First-principles data

Crystal  Case  Theory  Result
prereaction complex for the ligand exchange MoO2I2(g) + AlCl3(g) → MoO2ClI(g) + AlCl2I(g)  singlet state  ωB97X-D3(BJ)  distance between the Mo and I atoms whose bond is broken in the reaction 2.55 angstrom; Mo-I Mayer bond order (bond broken by the reaction) 1.29; distance between the Al and Cl atoms whose bond is broken in the reaction 2.17 angstrom; Al-Cl Mayer bond order (bond broken by the reaction) 0.84; Mo–Cl distance (bond formed in the reaction) 2.86 angstrom; Mo-Cl MBO (bond formed on reaction) 0.38
vapor-phase conversion of MoO2Br2 and SiH2I2 into MoO2BrI and SiH2BrI by exchange of ligands  -  ωB97X-D3(BJ)  d(Mo–I) of the new bond in the first product 2.57 angstrom; BO_Mayer(Mo–I) of the new bond in product 1 1.13; Hirshfeld charge of Mo in the first product 0.79 e; d(Si–Br) of the new bond in the second product 2.20 angstrom; Mayer bond order of the new Si-Br bond in the second product 1.17; net charge on Si in the second product from Hirshfeld population analysis 0.27 e